Computed values

When adsorbed atomic N on the (110) surface of ruthenium monoaluminide (space group Pm-3m) (unreconstructed vicinal (5 4 -1) surface, steps along [1-11], terrace width 10.9 Å, one N per 10.3 Å of step length, N at a mid-terrace site coordinated to 1 terrace Ru) is calculated with PBEsol (remark: not checked against measurements; on a coarse k-mesh; may be a saddle), the E − E(most stable mid-terrace site) is 1.7 eV.